DFT results

In2MoO6 [P42/mnm] by HSE06 => lattice thermal conductivity κa at room temperature (Boltzmann transport, HSE06 hybrid functional) 5.99 W/m·K, κL along b at room temperature (BTE, HSE06) 5.99 W/m·K, κL along c at room temperature (HSE06, phonon BTE) 5.54 W/m·K, Λ50 at room temperature (phonon BTE, HSE06) 13.3 nm, orientation-averaged phonon thermal conductivity at room temperature excluding phonon-isotope scattering (BTE with the HSE06 hybrid functional) 5.89 W/m·K, four-phonon scattering fraction for heat-carrying phonons at room temperature (BTE, HSE06) 9.9 %
triclinic K4SnO4 [P-1, no. 2] by HSE06 => lattice thermal conductivity κa at room temperature (Boltzmann transport, HSE06 hybrid functional) 1.37 W/m·K, κL along b at room temperature (BTE, HSE06) 1.27 W/m·K, κL along c at room temperature (HSE06, phonon BTE) 1.33 W/m·K, Λ50 at room temperature (phonon BTE, HSE06) 11.4 nm, orientation-averaged phonon thermal conductivity at room temperature excluding phonon-isotope scattering (BTE with the HSE06 hybrid functional) 1.32 W/m·K, four-phonon scattering fraction for heat-carrying phonons at room temperature (BTE, HSE06) 13.0 %
RbV(HPO3)2 [Cmc21] by HSE06 (remark: without scattering by spins) => lattice thermal conductivity κa at room temperature (Boltzmann transport, HSE06 hybrid functional) 2.55 W/m·K, κL along b at room temperature (BTE, HSE06) 2.69 W/m·K, κL along c at room temperature (HSE06, phonon BTE) 0.90 W/m·K, orientation-averaged phonon thermal conductivity at room temperature excluding phonon-isotope scattering (BTE with the HSE06 hybrid functional) 2.05 W/m·K, κL along the highest-κL direction (BTE, HSE06, 300 K) 2.69 W/m·K
orthorhombic LiAlSe2 [Pna2_1, no. 33] by HSE06 => lattice thermal conductivity κa at room temperature (Boltzmann transport, HSE06 hybrid functional) 8.59 W/m·K, κL along b at room temperature (BTE, HSE06) 8.09 W/m·K, κL along c at room temperature (HSE06, phonon BTE) 9.52 W/m·K, Λ50 at room temperature (phonon BTE, HSE06) 157.0 nm, orientation-averaged phonon thermal conductivity at room temperature excluding phonon-isotope scattering (BTE with the HSE06 hybrid functional) 9.11 W/m·K, four-phonon scattering fraction for heat-carrying phonons at room temperature (BTE, HSE06) 11.9 %
monoclinic PmS2 [P2_1/c, no. 14] by HSE06 => lattice thermal conductivity κa at room temperature (Boltzmann transport, HSE06 hybrid functional) 2.77 W/m·K, κL along b at room temperature (BTE, HSE06) 3.11 W/m·K, κL along c at room temperature (HSE06, phonon BTE) 2.97 W/m·K, Λ50 at room temperature (phonon BTE, HSE06) 19.0 nm, orientation-averaged phonon thermal conductivity at room temperature excluding phonon-isotope scattering (BTE with the HSE06 hybrid functional) 2.96 W/m·K, four-phonon scattering fraction for heat-carrying phonons at room temperature (BTE, HSE06) 5.4 %
tetragonal ordered MgSe0.2S0.8 [I4/mmm, no. 139] by HSE06 => lattice thermal conductivity κa at room temperature (Boltzmann transport, HSE06 hybrid functional) 7.88 W/m·K, κL along b at room temperature (BTE, HSE06) 7.88 W/m·K, κL along c at room temperature (HSE06, phonon BTE) 5.34 W/m·K, Λ50 at room temperature (phonon BTE, HSE06) 31.6 nm, orientation-averaged phonon thermal conductivity at room temperature excluding phonon-isotope scattering (BTE with the HSE06 hybrid functional) 7.17 W/m·K, four-phonon scattering fraction for heat-carrying phonons at room temperature (BTE, HSE06) 14.0 %
Li2MgGeS4 [I-4] by HSE06 => lattice thermal conductivity κa at room temperature (Boltzmann transport, HSE06 hybrid functional) 9.91 W/m·K, κL along b at room temperature (BTE, HSE06) 9.91 W/m·K, κL along c at room temperature (HSE06, phonon BTE) 12.34 W/m·K, Λ50 at room temperature (phonon BTE, HSE06) 79.7 nm, orientation-averaged phonon thermal conductivity at room temperature excluding phonon-isotope scattering (BTE with the HSE06 hybrid functional) 11.03 W/m·K, four-phonon scattering fraction for heat-carrying phonons at room temperature (BTE, HSE06) 11.0 %
monoclinic Sr2LuBiO6 [P2_1/c, no. 14] by HSE06 => lattice thermal conductivity κa at room temperature (Boltzmann transport, HSE06 hybrid functional) 3.82 W/m·K, κL along b at room temperature (BTE, HSE06) 3.69 W/m·K, κL along c at room temperature (HSE06, phonon BTE) 3.74 W/m·K, Λ50 at room temperature (phonon BTE, HSE06) 38.5 nm, orientation-averaged phonon thermal conductivity at room temperature excluding phonon-isotope scattering (BTE with the HSE06 hybrid functional) 3.82 W/m·K, four-phonon scattering fraction for heat-carrying phonons at room temperature (BTE, HSE06) 9.5 %
monoclinic AgBTeS [Cc, no. 9] by HSE06 => lattice thermal conductivity κa at room temperature (Boltzmann transport, HSE06 hybrid functional) 1.14 W/m·K, κL along b at room temperature (BTE, HSE06) 0.68 W/m·K, κL along c at room temperature (HSE06, phonon BTE) 1.24 W/m·K, Λ50 at room temperature (phonon BTE, HSE06) 3.5 nm, orientation-averaged phonon thermal conductivity at room temperature excluding phonon-isotope scattering (BTE with the HSE06 hybrid functional) 0.99 W/m·K, four-phonon scattering fraction for heat-carrying phonons at room temperature (BTE, HSE06) 15.8 %
monoclinic LaCrSbO6 [Cc, no. 9] by HSE06 (remark: without scattering by spins) => lattice thermal conductivity κa at room temperature (Boltzmann transport, HSE06 hybrid functional) 4.62 W/m·K, κL along b at room temperature (BTE, HSE06) 4.38 W/m·K, κL along c at room temperature (HSE06, phonon BTE) 3.76 W/m·K, orientation-averaged phonon thermal conductivity at room temperature excluding phonon-isotope scattering (BTE with the HSE06 hybrid functional) 4.26 W/m·K, κL along the highest-κL direction (BTE, HSE06, 300 K) 4.62 W/m·K
monoclinic GeAsN3 [P2_1, no. 4] by HSE06 => lattice thermal conductivity κa at room temperature (Boltzmann transport, HSE06 hybrid functional) 47.14 W/m·K, κL along b at room temperature (BTE, HSE06) 50.26 W/m·K, κL along c at room temperature (HSE06, phonon BTE) 43.73 W/m·K, Λ50 at room temperature (phonon BTE, HSE06) 225.7 nm, orientation-averaged phonon thermal conductivity at room temperature excluding phonon-isotope scattering (BTE with the HSE06 hybrid functional) 47.83 W/m·K, four-phonon scattering fraction for heat-carrying phonons at room temperature (BTE, HSE06) 6.4 %
ScAl3N4 [Cm] by HSE06 => lattice thermal conductivity κa at room temperature (Boltzmann transport, HSE06 hybrid functional) 77.06 W/m·K, κL along b at room temperature (BTE, HSE06) 107.35 W/m·K, κL along c at room temperature (HSE06, phonon BTE) 73.46 W/m·K, Λ50 at room temperature (phonon BTE, HSE06) 126.9 nm, orientation-averaged phonon thermal conductivity at room temperature excluding phonon-isotope scattering (BTE with the HSE06 hybrid functional) 85.26 W/m·K, four-phonon scattering fraction for heat-carrying phonons at room temperature (BTE, HSE06) 2.0 %
monoclinic In4SnO8 [C2/m, no. 12] by HSE06 => lattice thermal conductivity κa at room temperature (Boltzmann transport, HSE06 hybrid functional) 5.24 W/m·K, κL along b at room temperature (BTE, HSE06) 15.31 W/m·K, κL along c at room temperature (HSE06, phonon BTE) 6.66 W/m·K, Λ50 at room temperature (phonon BTE, HSE06) 38.3 nm, orientation-averaged phonon thermal conductivity at room temperature excluding phonon-isotope scattering (BTE with the HSE06 hybrid functional) 9.11 W/m·K, four-phonon scattering fraction for heat-carrying phonons at room temperature (BTE, HSE06) 7.1 %
orthorhombic Y4C2F [Imma, no. 74] by HSE06 (remark: without scattering by electrons; metallic, and in good metals electrons carry most of the heat; the lattice part leaves out scattering by electrons, so may be too high) => lattice thermal conductivity κa at room temperature (Boltzmann transport, HSE06 hybrid functional) 1.66 W/m·K, κL along b at room temperature (BTE, HSE06) 1.52 W/m·K, κL along c at room temperature (HSE06, phonon BTE) 1.75 W/m·K, orientation-averaged phonon thermal conductivity at room temperature excluding phonon-isotope scattering (BTE with the HSE06 hybrid functional) 1.65 W/m·K, κL along the highest-κL direction (BTE, HSE06, 300 K) 1.75 W/m·K
trigonal BaRu2O6 [P-31m, no. 162] by HSE06 (remark: without scattering by spins) => lattice thermal conductivity κa at room temperature (Boltzmann transport, HSE06 hybrid functional) 8.70 W/m·K, κL along b at room temperature (BTE, HSE06) 8.70 W/m·K, κL along c at room temperature (HSE06, phonon BTE) 3.44 W/m·K, orientation-averaged phonon thermal conductivity at room temperature excluding phonon-isotope scattering (BTE with the HSE06 hybrid functional) 7.04 W/m·K, κL along the highest-κL direction (BTE, HSE06, 300 K) 8.70 W/m·K
LiSbO3 [Pnna] by HSE06 => lattice thermal conductivity κa at room temperature (Boltzmann transport, HSE06 hybrid functional) 3.33 W/m·K, κL along b at room temperature (BTE, HSE06) 3.54 W/m·K, κL along c at room temperature (HSE06, phonon BTE) 4.27 W/m·K, Λ50 at room temperature (phonon BTE, HSE06) 27.3 nm, orientation-averaged phonon thermal conductivity at room temperature excluding phonon-isotope scattering (BTE with the HSE06 hybrid functional) 3.74 W/m·K, four-phonon scattering fraction for heat-carrying phonons at room temperature (BTE, HSE06) 20.4 %
tetragonal LiBO2 by HSE06 => lattice thermal conductivity κa at room temperature (Boltzmann transport, HSE06 hybrid functional) 35.86 W/m·K, κL along b at room temperature (BTE, HSE06) 35.86 W/m·K, κL along c at room temperature (HSE06, phonon BTE) 38.27 W/m·K, Λ50 at room temperature (phonon BTE, HSE06) 73.5 nm, orientation-averaged phonon thermal conductivity at room temperature excluding phonon-isotope scattering (BTE with the HSE06 hybrid functional) 37.98 W/m·K, four-phonon scattering fraction for heat-carrying phonons at room temperature (BTE, HSE06) 4.1 %
tetragonal ThOTe [P4/nmm, no. 129] by HSE06+D3 => lattice thermal conductivity κa at room temperature (Boltzmann transport, HSE06 hybrid functional) 10.10 W/m·K, κL along b at room temperature (BTE, HSE06) 10.10 W/m·K, κL along c at room temperature (HSE06, phonon BTE) 5.35 W/m·K, four-phonon scattering fraction for heat-carrying phonons at room temperature (BTE, HSE06) 5.8 %, κL along the highest-κL direction (BTE, HSE06, 300 K) 10.10 W/m·K, Λ50 at room temperature (phonon BTE, HSE06) 23.9 nm
PbSb2O6-type SrSb2O6 [P-31m] by HSE06 => lattice thermal conductivity κa at room temperature (Boltzmann transport, HSE06 hybrid functional) 13.61 W/m·K, κL along b at room temperature (BTE, HSE06) 13.61 W/m·K, κL along c at room temperature (HSE06, phonon BTE) 5.03 W/m·K, Λ50 at room temperature (phonon BTE, HSE06) 38.6 nm, orientation-averaged phonon thermal conductivity at room temperature excluding phonon-isotope scattering (BTE with the HSE06 hybrid functional) 10.83 W/m·K, four-phonon scattering fraction for heat-carrying phonons at room temperature (BTE, HSE06) 5.5 %
orthorhombic AgInSeS [I2_12_12_1, no. 24] by HSE06 => lattice thermal conductivity κa at room temperature (Boltzmann transport, HSE06 hybrid functional) 1.08 W/m·K, κL along b at room temperature (BTE, HSE06) 1.48 W/m·K, κL along c at room temperature (HSE06, phonon BTE) 1.45 W/m·K, Λ50 at room temperature (phonon BTE, HSE06) 56.5 nm, orientation-averaged phonon thermal conductivity at room temperature excluding phonon-isotope scattering (BTE with the HSE06 hybrid functional) 1.34 W/m·K, four-phonon scattering fraction for heat-carrying phonons at room temperature (BTE, HSE06) 30.6 %
rhombohedral BaSn(BO3)2 [R-3, no. 148] by HSE06 => lattice thermal conductivity κa at room temperature (Boltzmann transport, HSE06 hybrid functional) 5.53 W/m·K, κL along b at room temperature (BTE, HSE06) 5.53 W/m·K, κL along c at room temperature (HSE06, phonon BTE) 2.77 W/m·K, Λ50 at room temperature (phonon BTE, HSE06) 28.3 nm, orientation-averaged phonon thermal conductivity at room temperature excluding phonon-isotope scattering (BTE with the HSE06 hybrid functional) 4.66 W/m·K, four-phonon scattering fraction for heat-carrying phonons at room temperature (BTE, HSE06) 13.8 %; vs experimental value: thermal conductivity 5.3 W/(m K) (dolomite type, ceramic), thermal conductivity 5.4 W/(m K) (low-temperature cofired ceramic)
RbCuZrTe3 [P21/m] by HSE06 => lattice thermal conductivity κa at room temperature (Boltzmann transport, HSE06 hybrid functional) 0.43 W/m·K, κL along b at room temperature (BTE, HSE06) 1.41 W/m·K, κL along c at room temperature (HSE06, phonon BTE) 0.44 W/m·K, Λ50 at room temperature (phonon BTE, HSE06) 8.8 nm, orientation-averaged phonon thermal conductivity at room temperature excluding phonon-isotope scattering (BTE with the HSE06 hybrid functional) 0.80 W/m·K, four-phonon scattering fraction for heat-carrying phonons at room temperature (BTE, HSE06) 15.9 %
α-Ga2O3 [R-3c] by HSE06 => lattice thermal conductivity κa at room temperature (Boltzmann transport, HSE06 hybrid functional) 13.55 W/m·K, κL along b at room temperature (BTE, HSE06) 13.55 W/m·K, κL along c at room temperature (HSE06, phonon BTE) 16.18 W/m·K, Λ50 at room temperature (phonon BTE, HSE06) 52.7 nm, orientation-averaged phonon thermal conductivity at room temperature excluding phonon-isotope scattering (BTE with the HSE06 hybrid functional) 14.54 W/m·K, four-phonon scattering fraction for heat-carrying phonons at room temperature (BTE, HSE06) 5.0 %; vs experimental value: Ga2O3 (β, C2/m): thermal conductivity 0.2 W/(cm K), thermal conductivity 21 W/(m K)
hexagonal CaCd4O5 [P-6m2, no. 187] by HSE06 => lattice thermal conductivity κa at room temperature (Boltzmann transport, HSE06 hybrid functional) 9.24 W/m·K, κL along b at room temperature (BTE, HSE06) 9.24 W/m·K, κL along c at room temperature (HSE06, phonon BTE) 14.09 W/m·K, Λ50 at room temperature (phonon BTE, HSE06) 80.8 nm, orientation-averaged phonon thermal conductivity at room temperature excluding phonon-isotope scattering (BTE with the HSE06 hybrid functional) 11.03 W/m·K, four-phonon scattering fraction for heat-carrying phonons at room temperature (BTE, HSE06) 9.0 %